Within DFT-HSE06, interstitial O near the interface of SiO2 on Si(111) (2.5 Å into the Si from interface 2, bonded to 2 Si at charge 0) (remark: one site in one model) is found to have a total spin moment in charge state 0 of 0.00 μB, a nearest-neighbour distance of the O atom (O–Si), q = 0 of 1.615 Å and a net atomic charge on the O atom from IAO population analysis, charge state 0 of -0.92 e. A tin–nitrogen defect pair (SnHf–NO) in monoclinic HfO₂ (charge 0, spin 1/2, on the O site with 3 Hf at a mean 2.08 Å, about C1 symmetry, nucleus: O with 3 Hf at 2.03 to 2.14 Å, 2.87 Å from the atom with the most spin) was studied in DD-PBE0 on HSE06 geometries (remark: this charge is never the stable one), where its isotropic ¹⁷O HFCC equals -6.78 MHz, its uniaxial hyperfine constant b of the oxygen-17 nucleus (A∥ = a + 2b) equals -4.53 MHz, its quadrupolar coupling constant χ of oxygen-17 equals -0.71 MHz and its N↑ − N↓ in the atom's Voronoi cell equals 0.026 electrons. Within HSE06-D3(BJ)//r²SCAN+rVV10, the reaction Hf* + 4 F* + C2H6(g) → Hf vacancy + HfF3(C2H5)(g) + HF(g) at a top Hf atom (originally bonded to 6 F) on a-HfOF₂ (surface unit cell of 1.39 nm²) (remark: r2SCAN+rVV10 missed its lab check on which materials etch; one site of one small amorphous model) is found to have an overall ΔE per removed atom of 4.78 eV. the third transition state in the aqueous cleavage of the Si-O bond of Si-OH at a corner of the cube Si8O12, whose other corners bear H (a cluster model of SiO2) by H3PO4 (3 further explicit waters, etchant at 1 mol/L, associative path; at this point: Si-O breaks) was studied in ωB97M-V/SMD//B3LYP-D4, where its Si–O(leaving group) Wiberg bond index equals 0.19, its central Si atomic charge (IAO) equals 1.91 e and its partial charge on the leaving oxygen from intrinsic atomic orbital analysis equals -0.74 e. Within DFT-PBEsol, Pca2_1 HfO₂:Sr with 3.12% Sr on the cation sublattice and 1.56% compensating plus 3.12% uncompensated V_O on the O sublattice (zero external stress, one Hf₃₁SrO₆₁ SQS supercell, one domain, index 1 for the long axis and 3 for the polar axis, pointing along P relative to fluorite) (remark: not checked against measurements) is found to have a piezo coefficient d33 of -2.8 pm/V, a piezo coefficient d31 of -1.8 pm/V, a piezo coefficient d32 of -2.1 pm/V, a piezo coefficient d15 of -2.4 pm/V, a piezo coefficient d24 of 6.9 pm/V and a film piezoelectric modulus d33,f under substrate clamping, along c of -4.16 pm/V. Within LAK with a full core hole on r²SCAN geometries, an O atom (neighbours Ga at 1.85 Å (which has 5 O), Ga at 1.91 Å (6 O), In at 2.07 Å (6 O)) in amorphous indium-gallium oxide (1:2 In:Ga) (defect-free, melt-quenched sample 1, broadened by 1 eV, energy scale aligned to the experimental peak of ZnO) (remark: not checked against measurements; a learned potential made the glass) is found to have an O K-edge XAS peak cross-section (1st of 5 peaks) of 0.81 Mb, a σ_peak (O K-edge, 2nd of 5 peaks) of 0.77 Mb, an O K-edge absorption cross section at the 3rd of 5 peaks of 0.85 Mb, an O K-edge XAS peak cross-section (peak 4 of 5) of 0.83 Mb and an O K-edge XAS peak cross-section (peak 5 of 5) of 0.40 Mb. an N vacancy near the interface of Si3N4 on the polar faces of Al0.25Ga0.75N (3.4 Å into the amorphous Si3N4 from interface 1, the metal face, (0001), of Al0.25Ga0.75N against Si3N4, total charge +1, reaction: the N vacancy + H2 → 2 H on its cations) was studied in HISS + transition-state theory with a kT/h prefactor (remark: one path at one site in one model; not checked against measurements), where its log10 of the forward rate constant (s⁻¹) from the ZPE-corrected barrier at 125 °C equals 2.7, its log10 of the forward rate constant (s⁻¹) from the ZPE-corrected barrier at 400 °C equals 7.1, its log10 of the ZPE-corrected reverse rate constant in s⁻¹ at 125 °C equals -10.0 and its log10 of the ZPE-corrected reverse rate constant in s⁻¹ at 400 °C equals -0.4. Within DFT-PBEsol, the band of the bend of NH bonded to three Ga (the lower in wavenumber of 2 such; one mode per cell) at the reacting site before the step N-H* + HfCl4 → N-HfCl3* + HCl on GaN(10-10), with one NH2 on each top Ga and one H on each top N (1.0 nm² cell) (remark: not checked against measurements; rough, from few k-points) is found to have an integrated IR absorption intensity per cell, summed over both in-plane polarisations of 250 km/mol. substitutional carbon on the oxygen site with additional hydrogen in the vicinity of the amorphous Al₂O₃/bixbyite In₂O₃(001) interface (in the bixbyite In₂O₃ region, d = 6.2 Å from interface 1) was studied in HISS (remark: one site in one model; a metastable level in HSE06; the same calculation in HSE06 missed its lab check), where its position of the +2/+1 defect level above the bixbyite In₂O₃ valence band maximum equals 2.81 eV, its position of the +1/0 defect level above the bixbyite In₂O₃ valence band maximum equals 3.18 eV and its position of the 0/-1 defect level above the bixbyite In₂O₃ valence band maximum equals 2.84 eV. Within HSE06 ΔSCF on r²SCAN geometries, a titanium–nitrogen defect pair (TiMg–NO) in rock-salt MgO (charge +1, atom: Ti with 1 N at 1.82 Å and 5 O at 2.04 to 2.25 Å, part of the defect) (remark: such values missed their lab check, which had only other elements) is found to have a Ti 2p core-level binding energy shift relative to substitutional Ti on the Mg site in charge state +2 of -1.81 eV. Within DFT (LDA), perovskite CaTiO₃ with 1 substitutional Sc_Ti and 1 interstitial H in 8 formula units (most stable configuration found, fully relaxed, P1 symmetry, pseudocubic a ≤ b ≤ c) (remark: not checked against measurements; includes local shifts around the defects) is found to have a mean polar off-centring of titanium along the a axis of 0.005 Å, an average polar displacement of Ti along b of 0.003 Å and a mean Ti polar displacement along the c axis of 0.056 Å. A surface Al atom (bonded to 3 O, and to C of the adsorbate; 0.4 Å above the adsorbate-free surface's top heavy atom) beside intact adsorbed CH2 on bare α-Al2O3(0001) (coverage 0.73 per nm²) was studied in HSE06 ΔSCF on r²SCAN+rVV10 geometries (remark: its calibration, in a metal, may not carry over), where its BE(Al 2p3/2) relative to E_vac of the surface prior to adsorption (single-line experimental calibration) equals 78.30 eV.